Calculated properties

CsSr2BiO5 [Immm] by GGA-PBEsol => onset of strong absorption (10 per μm) 2.439 eV, reflectance at 589 nm 18.26 %, refractive index at 589 nm 2.485, extinction coefficient at 589 nm 0.120, refractive index at 193 nm 2.340, extinction coefficient at 193 nm 0.927
Sn2O3 [R-3] by rev-vdW-DF2 => onset of strong absorption (10 per μm) 2.843 eV, reflectance at 589 nm 18.29 %, refractive index at 589 nm 2.494, extinction coefficient at 589 nm 0.000, refractive index at 193 nm 1.849, extinction coefficient at 193 nm 1.043
Cd2TaNbO7 [Cm] by r2SCAN meta-GGA => onset of strong absorption (10 per μm) 4.228 eV, reflectance at 589 nm 11.78 %, refractive index at 589 nm 2.045, extinction coefficient at 589 nm 0.000, refractive index at 193 nm 2.228, extinction coefficient at 193 nm 0.793
HgPH3 [P21/m] by r2SCAN+rVV10 => onset of strong absorption (10 per μm) 2.644 eV, reflectance at 589 nm 19.37 %, refractive index at 589 nm 2.572, extinction coefficient at 589 nm 0.000, refractive index at 193 nm 1.353, extinction coefficient at 193 nm 0.922
Rh2P2SeS [P21] by AM05 => onset of strong absorption (10 per μm) 1.726 eV, reflectance at 589 nm 52.69 %, refractive index at 589 nm 5.566, extinction coefficient at 589 nm 1.988, refractive index at 193 nm 1.548, extinction coefficient at 193 nm 2.151
Li5CuO4 [C2/m] by GW (G0W0 from r2SCAN) => onset of strong absorption (10 per μm) 3.855 eV, reflectance at 589 nm 10.90 %, refractive index at 589 nm 1.986, extinction coefficient at 589 nm 0.000, refractive index at 193 nm 1.792, extinction coefficient at 193 nm 1.048
ordered B2CSe0.75S0.25 [C2] by r2SCAN meta-GGA => onset of strong absorption (10 per μm) 4.245 eV, reflectance at 589 nm 24.59 %, refractive index at 589 nm 2.967, extinction coefficient at 589 nm 0.004, refractive index at 193 nm 3.871, extinction coefficient at 193 nm 2.458
CdSbAsO5 [P-1] by r2SCAN meta-GGA => onset of strong absorption (10 per μm) 3.988 eV, reflectance at 589 nm 12.70 %, refractive index at 589 nm 2.108, extinction coefficient at 589 nm 0.000, refractive index at 193 nm 2.061, extinction coefficient at 193 nm 1.008